Computed values

Calculations on layered hexagonal (held flat) AlN with Mg on 8.33% of the cation sites and V on 4.17% of the cation sites (stress-free, one quasi-random Al42Mg4V2N48 cell) with r²SCAN+rVV10 yield a V per cation of 19.73 Å3 and a c/a axial ratio of 1.255.
Calculations on the band of the symmetric Si-C stretch of CH3 bonded to Si (mixed with the symmetric Si-O stretch of O bonded to two Si; one mode per cell) at the reacting site after the step O-H* + SiMe3(NMe2) → O-SiMe3* + HNMe2 on α-quartz SiO₂(101̄0) covered with vicinal silanols at a density of 7.6 nm⁻² (cell area 1.3 nm²) with DFT-PBEsol (remark: not checked against measurements; the product may have lower forms; less sure, as it couples to atoms that were held) yield an IR band intensity per simulation cell (electric field along the surface normal) of 2.4 km/mol.
Calculations on near-interfacial O_i defect in an a-Al₂O₃/a-In₃GaZn₂O₈ stack (1.4 Å from interface 2 inside amorphous Al₂O₃, coordinated by 1 Al + 2 O in the +2 charge state and by 3 Al + 1 In in the -2 state) with DFT-HSE06 (remark: one site in one model; includes a wider rearrangement of the stack; this method missed its lab check) yield a thermodynamic transition level ε(0/-2) relative to the valence band maximum of amorphous In₃GaZn₂O₈ of 1.44 eV, an EC − Et (0/-2, a-In₃GaZn₂O₈) of 0.82 eV, a thermodynamic transition level ε(0/-2) relative to the valence band maximum of amorphous Al₂O₃ of 1.88 eV and an EC − Et (0/-2, a-Al₂O₃) of 3.55 eV.
Calculations on an O atom (neighbours Ga at 1.85 Å (which has 4 O), Ga at 1.88 Å (5 O), Ga at 2.01 Å (5 O)) in Ga₂O₃ (amorphous) (quenched sample no. 8, free of defects) with LAK ΔSCF on r²SCAN geometries (remark: not checked against measurements; a learned potential made the glass) yield a XPS chemical shift ΔEb of the O 1s level relative to its mean in the defect-free film of -0.09 eV.
Calculations on an O atom (bonded to 1 In and 3 Zn; 3.95 Å from the defect) at interstitial H (charge +1; as a hydroxyl; nearest metals Zn at 2.3 Å, Ga at 2.6 Å, Ga at 2.7 Å, In at 2.9 Å and Zn at 2.9 Å) in amorphous In-Ga-Zn-O (In:Ga:Zn = 1:1:4) with HSE06 on r²SCAN geometries (remark: such values missed their lab check; a learned potential made the glass) yield a ¹⁷O quadrupole coupling constant (C_Q) of 2.79 MHz.
Calculations on a C atom (bonded to H and 2 O) of intact adsorbed HCOOH on bare In0.5Ga0.5As(110) (coverage 0.69 per nm²) with PBEsol ΔSCF on r²SCAN+rVV10 geometries (remark: its lab check passed, but had no case like this; the alloy is an ordered stand-in; less sure, as electrons probably drifted into a level that the hole pulls down) yield a binding energy Eb of the carbon 1s level with respect to the vacuum level of the surface without adsorbates (calibrated to one measured line) of 292.97 eV.
Calculations on Mo_2 adsorbed on the (2×1) O/W(110) surface with 0.50 ML O in triply coordinated sites (most stable isomer identified, with any surface reaction) with RPBE (remark: the same calculation in r2SCAN+rVV10 missed its lab check; it reacts with the surface, and a lower structure may well be missing) yield an energy gain per atom on clustering of isolated adatoms (positive if clustering is favorable) of 1.10 eV and a formation energy per atom relative to the bulk metal of 0.74 eV.
Calculations on gaseous ZrH(vinyl)3 (name: hydridotrivinylzirconium) with ωB97X-D3(BJ) yield a charge on the Zr atom from Hirshfeld population analysis (HPA) of 0.53 e, a Hirshfeld (stockholder) charge of the terminal H directly attached to the central Zr of -0.20 e and a Hirshfeld charge on each vinyl ligand of -0.11 e.
With LAK on r²SCAN geometries, we obtain for a Zn atom (bonded to 4 O; 3.41 Å from the defect) at interstitial H (charge +1; as a hydroxyl; nearest metals Ga at 2.4 Å, Ga at 2.5 Å, Zn at 2.8 Å, Zn at 2.8 Å and Ga at 3.0 Å) in amorphous gallium-zinc oxide (1:1 Ga:Zn) (remark: such values missed their lab check; a learned potential made the glass) a ⁶⁷Zn NQCC (C_Q) of 17.5 MHz.
Calculations on the wet-etch step in which aqueous OH⁻ breaks the In-P bond of the InP cluster model InCl₂(H₂O)-PH₂ (hydrolytic pathway, 1 M etchant, 3 added explicit waters) with PBE0-D3(BJ)/SMD//B3LYP-D4 (remark: this method missed its lab check; includes the metal's uptake of water; the metal may hold too few waters) yield a Gibbs energy ΔG of the post-reactive complex relative to the reactants at infinite separation (25 °C) of 1.1 kJ/mol.
Calculations on a C atom (in C6H5S; bonded to H and 2 C, and to Ru of the surface; C-C 1.41 to 1.44 Å, C-surface Ru 2.36 Å) of reacted PhSH (split into C6H5S (on O and Ru) and H (on Ru)) on (2×2)-O_hcp/Ru(0001) at θ_O = 0.25 (areal coverage of 0.99 per square nanometer) with RPBE ΔSCF on r²SCAN+rVV10 geometries (remark: not checked against measurements; other products may be lower) yield a core-level C 1s binding-energy shift (relative to C bonded to H and 2 C in gaseous PhSH, C-C 1.39 to 1.40 Å, after adding the adsorbate-free surface's work function) of -0.80 eV.
With RPBE on r²SCAN geometries, we obtain for osmium at the niobium position (Os_Nb) in NbN in P6̄m2, #187 (remark: not checked against measurements) a heat of solution of osmium (references: bulk Os and bulk Nb) of 4.36 eV.
Calculations on a Zn atom (neighbours O at 1.89 and 1.95 Å; nearest metal Zn at 2.65 Å; 2.07 Å from the defect) with the most spin in its sphere at an O vacancy holding one H (charge 0; as H on metal; the missing O was bonded to 4 Zn; nearest metals Zn at 1.9 Å, Zn at 2.0 Å, Zn at 2.1 Å, Zn at 2.4 Å and Zn at 3.6 Å) in amorphous Ga-Zn oxide (Ga:Zn = 1:5) with DFT-r2SCAN (remark: not checked against measurements; a learned potential made the glass; the isotropic part lacks core polarization; this form is never the stable one in HSE06) yield a ⁶⁷Zn Fermi contact coupling constant of 436 MHz, a ⁶⁷Zn hyperfine tensor eigenvalue closest to zero of 424 MHz, a ⁶⁷Zn hyperfine principal value (intermediate in magnitude) of 428 MHz and a ⁶⁷Zn hyperfine principal value (largest in magnitude) of 456 MHz.
Calculations on BP (F-43m) with 6.25% of the P atoms replaced by Si (2.7×10²¹ cm⁻³) (periodically repeated neutral dopants, lattice constants fixed at the undoped r2SCAN values, no SOC) with LAK on r²SCAN geometries (remark: not checked against measurements) yield a valence band maximum relative to the Fermi level in the undoped crystal with the same hole density and a uniform neutralising background of 0.554 eV.
With rev-vdW-DF2, we obtain for the acetylacetonate complex Rh(acac)(CO)₂* splitting into Rh(acac)(CO)* and CO* on Rh(111) precovered to 15.9 Zn per nm² (1.57 nm² cell, acac: acetylacetonate) (remark: this method missed its lab check on clean surfaces' barriers) an activation energy from the adsorbed reactant of 0.75 eV and an apparent activation barrier, referenced to the gas-phase reactant of -0.11 eV.
With HSE06 on r²SCAN geometries, we obtain for an O atom (bonded to 2 In and 1 Ga; to 3 In and 1 Ga without the defect; 2.52 Å from the defect) at an O vacancy (charge +2; the missing O was bonded to 3 In; nearest metals In at 2.3 Å, In at 2.6 Å, Ga at 2.9 Å, In at 3.3 Å and Ga at 3.4 Å) in amorphous indium-gallium oxide (2:1 In:Ga) (remark: such values missed their lab check; a learned potential made the glass) a ¹⁷O quadrupole coupling constant (C_Q) of 5.58 MHz.